pristine Ru(0001), surface Ru atom (bonded to H and 9 Ru; level with the adsorbate-free surface's top heavy atom; one of 6 alike) beside reacted PH3 (split into P (on Ru) and 3 × H (on Ru)), coverage 0.99 × 10¹⁴ cm⁻²
functional: r2SCAN ΔSCF on r2SCAN+rVV10 geometries
remark: its lab check passed, but had no case like this; other products may be lower
ruthenium 3d5/2 electron binding energy below the Fermi level after calibration against a single experimental peak: 279.70 eV
Ru 3d5/2 binding energy shift relative to the substrate peak: -0.29 eV
initial-state part of BE(Ru 3d5/2) − BE(substrate Ru 3d5/2): -0.23 eV
Ru 3d5/2 final-state shift vs. the substrate line: -0.06 eV